We ran r²SCAN on a-Zr50Ti31Al19 (remark: a learned potential made the glass; this method failed its lab check) and found that its κ_tot at 100 K is 1.90 W/m-K, its κ_tot at 150 K is 2.68 W/m-K, its κ_tot at 200 K is 3.42 W/m-K, its κ_tot at 250 K is 4.15 W/m-K, its κ_tot at 400 K is 6.34 W/m-K and its κ_tot at 500 K is 7.82 W/m-K.

We ran r²SCAN on a-Ta65Ir21Si14 (remark: a learned potential made the glass; this method failed its lab check) and found that its κ_tot at 100 K is 1.74 W/m-K, its κ_tot at 150 K is 2.43 W/m-K, its κ_tot at 200 K is 3.09 W/m-K, its κ_tot at 250 K is 3.75 W/m-K, its κ_tot at 400 K is 5.75 W/m-K and its κ_tot at 500 K is 7.11 W/m-K.

When a-P25Ta75 is calculated with r²SCAN (remark: a learned potential made the glass; this method failed its lab check), the κ_tot at 100 K is 1.68 W/m-K, the κ_tot at 150 K is 2.38 W/m-K, the κ_tot at 200 K is 3.05 W/m-K, the κ_tot at 250 K is 3.73 W/m-K, the κ_tot at 400 K is 5.79 W/m-K and the κ_tot at 500 K is 7.18 W/m-K.

When a-Al50Ti50 is calculated with r²SCAN (remark: a learned potential made the glass; some cells are partly ordered; this method failed its lab check), the κ_tot at 600 K is 7.94 W/m-K.

We ran r²SCAN on a-Ni20W80 (remark: a learned potential made the glass; some cells are partly ordered; this method failed its lab check) and found that its κ_tot at 100 K is 2.27 W/m-K, its κ_tot at 150 K is 3.21 W/m-K, its κ_tot at 200 K is 4.11 W/m-K, its κ_tot at 250 K is 5.00 W/m-K, its κ_tot at 400 K is 7.68 W/m-K and its κ_tot at 500 K is 9.51 W/m-K.

We ran r²SCAN on amorphous Ti43Zr30Si27 (remark: a learned potential made the glass; this method failed its lab check) and found that its κ_tot at 600 K is 8.10 W/m-K.

We ran r²SCAN on a-W68Ta21Si11 (remark: a learned potential made the glass; this method failed its lab check) and found that its κ_tot at 100 K is 2.00 W/m-K, its κ_tot at 150 K is 2.82 W/m-K, its κ_tot at 200 K is 3.60 W/m-K, its κ_tot at 250 K is 4.37 W/m-K, its κ_tot at 400 K is 6.65 W/m-K and its κ_tot at 500 K is 8.21 W/m-K.

When amorphous Ca59Zr20Ti16P5 is calculated with r²SCAN (remark: a learned potential made the glass; the alloy has partly unmixed; this method failed its lab check), the κ_tot at 600 K is 9.42 W/m-K.

When amorphous W77N18Si5 is calculated with r²SCAN (remark: a learned potential made the glass; some cells are partly ordered; this method failed its lab check), the κ_tot at 600 K is 9.15 W/m-K.

We ran r²SCAN on a-B20Zr80 (remark: a learned potential made the glass; this method failed its lab check) and found that its κ_tot at 600 K is 9.47 W/m-K.

When a-Ni50Zr50 is calculated with r²SCAN (remark: a learned potential made the glass; this method failed its lab check), the κ_tot at 600 K is 9.43 W/m-K.

When a-Zr39Cu33Ti28 is calculated with r²SCAN (remark: a learned potential made the glass; some cells are partly ordered; this method failed its lab check), the κ_tot at 600 K is 9.57 W/m-K.

When a-Ni65Ti35 is calculated with r²SCAN (remark: a learned potential made the glass; some cells are partly ordered; this method failed its lab check), the κ_tot at 100 K is 1.93 W/m-K, the κ_tot at 150 K is 2.72 W/m-K, the κ_tot at 200 K is 3.44 W/m-K, the κ_tot at 250 K is 4.13 W/m-K, the κ_tot at 400 K is 6.15 W/m-K and the κ_tot at 500 K is 7.47 W/m-K.

When amorphous W50Zr50 is calculated with r²SCAN (remark: a learned potential made the glass; this method failed its lab check), the κ_tot at 600 K is 10.6 W/m-K.

When a-W63Ir37 is calculated with r²SCAN (remark: a learned potential made the glass; some cells are partly ordered; this method failed its lab check), the κ_tot at 100 K is 2.13 W/m-K, the κ_tot at 150 K is 3.01 W/m-K, the κ_tot at 200 K is 3.84 W/m-K, the κ_tot at 250 K is 4.66 W/m-K, the κ_tot at 400 K is 7.13 W/m-K and the κ_tot at 500 K is 8.80 W/m-K.

When a-Zr41Be23Ti14Cu12Ni10 is calculated with r²SCAN (remark: a learned potential made the glass; this method failed its lab check), the κ_tot at 600 K is 8.94 W/m-K.

When a-Cu72Nb28 is calculated with r²SCAN (remark: a learned potential made the glass; the alloy has partly unmixed; this method failed its lab check), the κ_tot at 600 K is 12.6 W/m-K.

When a-Zr62Ni21Cu17 is calculated with r²SCAN (remark: a learned potential made the glass; this method failed its lab check), the κ_tot at 600 K is 9.83 W/m-K.

We ran r²SCAN on a-Mo50Ni50 (remark: a learned potential made the glass; some cells are partly ordered; this method failed its lab check) and found that its κ_tot at 600 K is 13.8 W/m-K.

When a-Zr65Ni35 is calculated with r²SCAN (remark: a learned potential made the glass; this method failed its lab check), the κ_tot at 600 K is 9.73 W/m-K.

When non-crystalline Ni51N28Si21 is calculated with r²SCAN (remark: a learned potential made the glass; the alloy has partly unmixed; this method failed its lab check), the κ_tot at 600 K is 5.92 W/m-K.

When a-W51Ti49 is calculated with r²SCAN (remark: a learned potential made the glass; some cells are partly ordered; this method failed its lab check), the κ_tot at 600 K is 10.4 W/m-K.

When amorphous Ta61Zr26N13 is calculated with r²SCAN (remark: a learned potential made the glass; some cells are partly ordered; this method failed its lab check), the κ_tot at 100 K is 1.79 W/m-K, the κ_tot at 150 K is 2.53 W/m-K, the κ_tot at 200 K is 3.25 W/m-K, the κ_tot at 250 K is 3.96 W/m-K, the κ_tot at 400 K is 6.11 W/m-K and the κ_tot at 500 K is 7.58 W/m-K.

When amorphous Ni54Si34B12 is calculated with r²SCAN (remark: a learned potential made the glass; this method failed its lab check), the κ_tot at 600 K is 8.60 W/m-K.